bare, unpassivated (001) surface of the C54 polymorph of TiSi2, Cl atom (bonded to Ti of the surface) of reacted SiH3Cl (split into SiH3 (on Si and Ti) and Cl (on Ti)), adsorbate coverage of 0.64 per nm² by r²SCAN on r²SCAN+rVV10 geometries (remark: the thin slab distorts; the surface is metastable, as it has a lower form; other products may be lower) → Bader charge of Cl (ground state) -0.64 e, Bader charge of Cl (with the core hole, counting its charge) -0.01 e, adsorbate's gain of Bader electrons with the core hole (which overstates the charge transfer) 0.45
clean (-111)-oriented monoclinic ZrO2 surface, Cl atom (bonded to 2 Zr of the surface) of reacted SiH3Cl (split into SiH3 (on O) and Cl (on Zr)), adsorbate coverage of 0.75 per nm² by r²SCAN on r²SCAN+rVV10 geometries (remark: other products may be lower) → Bader charge of Cl (ground state) -0.72 e, Bader charge of Cl (with the core hole, counting its charge) 0.02 e, adsorbate's gain of Bader electrons with the core hole (which overstates the charge transfer) 0.25
fluorinated (001)-oriented m-HfO2 slab with 7.6 bridge-bonded F atoms per nm², Cl atom (bonded to Al) of intact adsorbed AlCl3, adsorbate coverage of 0.95 per nm² by r²SCAN on r²SCAN+rVV10 geometries (remark: one of several forms of this termination; the surface is metastable, as it has a lower form) → Bader charge of Cl (ground state) -0.79 e, Bader charge of Cl (with the core hole, counting its charge) 0.05 e, adsorbate's gain of Bader electrons with the core hole (which overstates the charge transfer) 0.11
bare (100) face of TiN, Cl atom (bonded to Ti of the surface) of the adsorbed product of the step WCl5 → WCl4* + Cl*, adsorbate coverage of 0.86 per nm² by r²SCAN on r²SCAN+rVV10 geometries (remark: may be in another magnetic state; the product may have lower forms) → Bader charge of Cl (ground state) -0.66 e, Bader charge of Cl (with the core hole, counting its charge) 0.00 e, adsorbate's gain of Bader electrons with the core hole (which overstates the charge transfer) 0.52
β-Si3N4(0001) surface with 6.0 OH and 6.0 NH groups per nm², Cl atom (bonded to Zr; accepting 2 H bonds from O; one of 4 alike) of intact adsorbed ZrCl4, adsorbate coverage of 0.67 per nm² by r²SCAN on r²SCAN+rVV10 geometries (remark: the surface is metastable, as it has a lower form; a bond of the surface opens) → Bader charge of Cl (ground state) -0.69 e, Bader charge of Cl (with the core hole, counting its charge) 0.03 e, adsorbate's gain of Bader electrons with the core hole (which overstates the charge transfer) 0.15, range of the initial-state Cl 2p3/2 shifts over the like atoms (highest less lowest) 0.13 eV
4H-SiC(0001):H (one H on every first-layer Si), Cl atom (in ClF, which has no bond to the surface; bonded to F) of reacted ClF3 (split into ClF (with no bond to the surface) and 2 × F (on Si)), adsorbate coverage of 1.02 per nm² by r²SCAN on r²SCAN+rVV10 geometries (remark: other products may be lower; less sure, as electrons probably drifted into a level that the hole pulls down; a charge-transfer final state, so the main line may lie higher) → Bader charge of Cl (with the core hole, counting its charge) 0.58 e, adsorbate's gain of Bader electrons with the core hole (which overstates the charge transfer) 0.48